Calculations on O4PaTi in P2/c with DFT-r2SCAN yield a nearest neighbours (Ti–O) of 1.94 Å and a nearest neighbours (Pa–O) of 2.24 Å.
Calculations on Fr2Tl3Br5 in C2/m with r2SCAN+rVV10 yield a nearest neighbours (Tl–Br) of 3.20 Å and a nearest neighbours (Fr–Br) of 3.68 Å.
With DFT-r2SCAN, we obtain for Al8Y3Zr in P3m1 a nearest neighbours (Al–Al) of 2.66 Å, a nearest neighbours (Zr–Al) of 3.16 Å and a nearest neighbours (Y–Al) of 3.18 Å.
With DFT-r2SCAN, we obtain for La4Sn2Si in C2/m a nearest neighbours (La–Si) of 3.00 Å and a nearest neighbours (Sn–Sn) of 3.03 Å.
With DFT-r2SCAN, we obtain for PPtS2Y4 in P2/m a nearest neighbours (Y–P) of 2.80 Å, a nearest neighbours (Y–Pt) of 2.81 Å and a nearest neighbours (Y–S) of 2.84 Å.
Calculations on O6Pa2Pu in P-3m1 with DFT-r2SCAN yield a nearest neighbours (Pa–O) of 2.18 Å and a nearest neighbours (Pu–O) of 2.42 Å.
With DFT-r2SCAN, we obtain for MoNb2Ru in P4/mmm a nearest neighbours (Nb–Mo) of 2.76 Å and a nearest neighbours (Nb–Ru) of 2.76 Å.
Calculations on Bi2LaLi4 in P4_2/mnm with DFT-r2SCAN yield a nearest neighbours (Li–Bi) of 2.84 Å and a nearest neighbours (La–Bi) of 3.43 Å.